Calculated properties

Within r²SCAN, Rb2SnGeSbBi (space group Cm) is found to have a K0 of 24 GPa.